DFT (r2SCAN) predicts that the (100) surface of RbCl2 in I4/mmm (4.5 Å film) has an IP of 6.60 eV.